DFT results

With r2SCANh, we obtain for La2O7TiZr in Imma a calculated widest gap near the Fermi level of 4.384 eV and a calculated gap between filled and empty levels of 4.384 eV. With r2SCAN, we obtain for a neutral Y vacancy in YHfGe in P4/nmm (24-atom cell) a density of states within about 0.4 eV of the Fermi level of 0.749 states/eV per atom. With HISS, we obtain for neutral nitrogen at an interstitial site (N_i) in AuCu2Pd5 in I4/mmm (32-atom supercell) a density of states within about 0.4 eV of the Fermi level of 0.486 states/eV per atom. With PBEsol, we obtain for Ag3In in I4/mmm a density of states within about 0.2 eV of the Fermi level of 0.316 states/eV per atom and a mean Fermi velocity of 11.63 10⁵ m/s. With r2SCAN, we obtain for a (001)-oriented B4Ir4La surface in P42/n (5.9 Å thick layer) a density of states within about 0.2 eV of the Fermi level of 0.421 states/eV per atom. Calculations on a neutral missing bromine atom (V_Br) (site 3 of 3) in Br2IZr in Amm2 (32-atom supercell) with r2SCAN+D3(BJ) yield a calculated gap between filled and empty levels of 0.000 eV. With WC, we obtain for Au2RhSc3 in P4/mmm a density of states within about 0.4 eV of the Fermi level of 0.733 states/eV per atom. With HSE06, we obtain for marcasite-type N2Ru a density of states within about 0.2 eV of the Fermi level of 0.221 states/eV per atom. With r2SCAN+SOC, we obtain for neutral antisite ruthenium on the indium sublattice (Ru_In) (14-fold site) in In3RuY in Pm-3m (30-atom supercell, referenced to the pure elements) (remark: doubtful: it includes the strain energy of another functional's geometry) a formation energy of 1.6 eV. With PBEsol, we obtain for a ruthenium-on-niobium substitution (Ru_Nb) in Cu3Au-type Ir3Nb (1 out of 8) a density of states within about 0.4 eV of the Fermi level of 0.570 states/eV per atom. With PBEsol, we obtain for a (001)-oriented PtRuTa2 surface in C2/m (14.5 Å thick layer) a work function of 4.4 eV. With vdW-DF-cx, we obtain for a (110)-oriented BaMg3 surface in Fm-3m (11.0 Å thick layer) (remark: doubtful: it includes the strain energy of another functional's geometry) a surface energy of 0.8 J/m2. With PBEsol, we obtain for a (100)-oriented ordered Mn2Ga0.5Al2.5 surface in C2/m (11.8 Å thick layer) a net magnetic moment of 0.8 μB/atom. Calculations on a (110)-oriented Ca2MgSr2 surface in I4/mmm (8.8 Å thick layer) with MACE-MPA-0 (machine-learned potential) yield a surface energy of 0.4 J/m2. With r2SCAN, we obtain for the (11-20) surface of BaGa in P63/mmc (14.0 Å film) (remark: doubtful) a density of states within about 0.2 eV of the Fermi level of 1.074 states/eV per atom. With HSE06, we obtain for a (100)-oriented CrMoNb6 surface in I4/mmm (6.8 Å thick layer) (remark: doubtful: the cells may be in different spin or electronic states, so their differences needn't come from the stated change) a density of states within about 0.2 eV of the Fermi level of 0.641 states/eV per atom.